Calculated properties

HfGa (space group Pbcm) / DFT (r2SCAN) / density 11.27 g cm⁻³ / decomposition energy ΔE_d (compound minus competing phases) 29 meV per atom / cohesive energy per atom 5.18 eV per atom / DOS at the Fermi level 0.40 per eV per atom
Sr5Mn5O13 (space group P4/m), (100) surface plane, on: cation / DFT (r2SCAN) (remark: with the H2O split) / energy change upon H2O adsorption on a metal or metalloid ion -1.48 eV
ordered CaZr0.5Ti0.5GeO5 (space group P-1) / DFT (r2SCAN) / net magnetic moment μ 0.00 μB/atom
In6MoO12 (space group R-3), Pt-for-In substitution / the study of a defect (r2SCAN, against HSE06's band edges) / formation energy of the defect with the Fermi level at mid-gap, under growth conditions that favour it 0.73 eV